{"compound": "MoCp(CO)2(NO) adsorbed on Mo(110) precovered with 4.6 O per nm²", "system": "A = 1.75 nm²", "method": "rev-vdW-DF2", "shortest bond from adsorbate Mo to surface Mo [Å]": 2.79, "shortest bond from adsorbate C to surface Mo [Å]": 2.21, "shortest bond from adsorbate O to surface Mo [Å]": 2.10, "shortest bond from adsorbate N to surface Mo [Å]": 2.09, "longest Mo-C bond length within the adsorbate [Å]": 2.35, "longest C-C bond length within the adsorbate [Å]": 1.43}